DFT results

compound  space group  case  functional  result
GaAlIn2Se4  C2  on the lattice of In2AlGaS4  vdW-DF3-opt1  density of electronic states g(E) within roughly 0.2 eV on either side of the Fermi level 0.054 states/eV per atom
CsF2  I4/mmm  -  PBEsol  density of electronic states g(E) within roughly 0.2 eV on either side of the Fermi level 0.460 states/eV per atom; avg. Fermi velocity vF 4.977 10⁵ m/s
ordered AgBr1.5Cl0.5  Pm  -  rev-vdW-DF2  density of electronic states g(E) within roughly 0.2 eV on either side of the Fermi level 0.698 states/eV per atom
Ga3AsSb2  P3m1  on the lattice of Al3AsSb2  BLYP  density of electronic states g(E) within roughly 0.2 eV on either side of the Fermi level 0.055 states/eV per atom
2H-NbS2  -  +6.75% shear strain between [1-100] and [0001]  HSE06+D3(BJ)  density of electronic states g(E) within roughly 0.2 eV on either side of the Fermi level 0.710 states/eV per atom; strain energy 6.383 meV per atom; shear stress τ 1.435 GPa
PdV8  I4/mmm  -  HSE06  density of electronic states g(E) within roughly 0.2 eV on either side of the Fermi level 0.724 states/eV per atom
GaAgHf  P-6m2  -  PBEsol+SOC  density of electronic states g(E) within roughly 0.2 eV on either side of the Fermi level 0.559 states/eV per atom; avg. Fermi velocity vF 4.548 10⁵ m/s
LaAg3Zn  Cm  -  rev-vdW-DF2  density of electronic states g(E) within roughly 0.2 eV on either side of the Fermi level 0.482 states/eV per atom
WTaS3Te  P3m1  -  AM05  density of electronic states g(E) within roughly 0.2 eV on either side of the Fermi level 0.437 states/eV per atom
RuTa2N  P-6m2  -  BLYP  density of electronic states g(E) within roughly 0.2 eV on either side of the Fermi level 0.968 states/eV per atom; avg. Fermi velocity vF 2.695 10⁵ m/s
BaRuTe  P-6m2  -  LDA (VWN)  density of electronic states g(E) within roughly 0.2 eV on either side of the Fermi level 1.170 states/eV per atom; orientationally averaged unscreened plasma frequency 4.261 eV; free-carrier plasma energy in the ab plane 5.182 eV; unscreened plasma frequency along c 0.866 eV; direction-averaged resistivity scaling figure of merit (ρ0λ) 12.24 10⁻¹⁶ Ω m²; ρ0λ within the basal plane 8.294 10⁻¹⁶ Ω m²
ZrIrNiSi2  I-4m2  on the lattice of ZrCoNiSi2  HSE06  density of electronic states g(E) within roughly 0.2 eV on either side of the Fermi level 0.398 states/eV per atom
Al3Ru2  P-3m1  -  r2SCAN+rVV10  density of electronic states g(E) within roughly 0.2 eV on either side of the Fermi level 0.344 states/eV per atom
MoVO2  R-3m  -  r2SCAN  density of electronic states g(E) within roughly 0.2 eV on either side of the Fermi level 0.705 states/eV per atom; avg. Fermi velocity vF 3.420 10⁵ m/s
Bi2IrLiO6  R3  -3.6% biaxial strain in the (11-20) plane  mBEEF  density of electronic states g(E) within roughly 0.2 eV on either side of the Fermi level 0.441 states/eV per atom
LiAg2Al  Fm-3m  on the lattice of YAg2Al  PBEsol  density of electronic states g(E) within roughly 0.2 eV on either side of the Fermi level 0.320 states/eV per atom; avg. Fermi velocity vF 11.06 10⁵ m/s; orientationally averaged unscreened plasma frequency 7.457 eV; direction-averaged resistivity scaling figure of merit (ρ0λ) 10.10 10⁻¹⁶ Ω m²